Calculated properties

Q: What does PET-OMAD-S (machine-learned potential) give for ordered In0.5Sc0.5N [Pna21] (+1.2% uniaxial strain parallel to [100])?
A: The strain energy is 0.824 meV atom⁻¹ and the σ (uniaxial, tension positive) is 1.421 GPa.

Task: estimate the PET-OMat-S (machine-learned potential) result for Cu2CoSnTe4 [C2].
Answer: cell volume per atom 28 Å^3/atom

Task: estimate the r2SCAN meta-GGA result for In [Im-3m].
Answer: density ρ 7.125 g/cm3, mean nearest-neighbour (NN) spacing 3.264 Å, lattice constant a 3.768 Å and average In-site bond length (8 nearest neighbors) 3.264 Å
Experimentally, In (distorted ccp, I4/mmm) has a density of 7.31 g/cm³.

Q: What does DFT (PBEsol) give for TiAlN2 [P4/mmm]?
A: The lowest optical phonon frequency at Γ (imaginary shown as negative) is 282.9 cm^-1.